Simulation summary

We ran SCAN+rVV10 on Mg3S2Se (space group Cc) and found that its volume per atom is 23.4 Å3/atom.
When AlIn2N4Sc (space group R3m) is calculated with r²SCAN, the volume per atom is 11.3 Å3/atom.
We ran r²SCAN on AlAs3BGa (space group P3m1) (+1.5% biaxial strain in the (0001) plane) and found that its volume per atom is 20.3 Å3/atom.
We ran SevenNet-0 (machine-learned potential) on CaLaO6SrTa (space group Cm) and found that its volume per atom is 15.0 Å3/atom.
We ran HSE on Au4Ba2Ga4HfZr (space group Imm2) and found that its volume per atom is 23.1 Å3/atom.
We ran r²SCAN on SnGe2 (space group P-3m1) (-0.5% biaxial strain in the (0001) plane) and found that its volume per atom is 26.6 Å3/atom.
When Hg2Se4TeZn3 (space group R3m) (-1% biaxial strain in the (0001) plane) is calculated with SevenNet-l3i5+D3(BJ) (machine-learned potential), the volume per atom is 26.2 Å3/atom.
When Cd2Mg3STe4 (space group R3m) is calculated with AM05, the volume per atom is 32.4 Å3/atom.